Simulation summary

| crystal | symmetry | functional | result |
|---|---|---|---|
| orthorhombic Ga4NiSr | Cmcm, no. 63 | r2SCAN | unscreened plasma energy of free electrons 5.20 eV; least unscreened plasma energy over polarisations 4.02 eV; lowest plasmon 13.41 eV; plasmonic quality −ε1/ε2 at 633 nm 0.69; sunlight absorbed by an opaque piece 30 %; daylight through a 10 nm film 21 % |
| Sc5Ru4Sn | P4/mmm | r2SCAN | unscreened plasma energy of free electrons 5.12 eV; least unscreened plasma energy over polarisations 2.83 eV; lowest plasmon 11.71 eV; sunlight absorbed by an opaque piece 43 %; daylight through a 10 nm film 28 %; width of hyperbolic range 0.00 eV |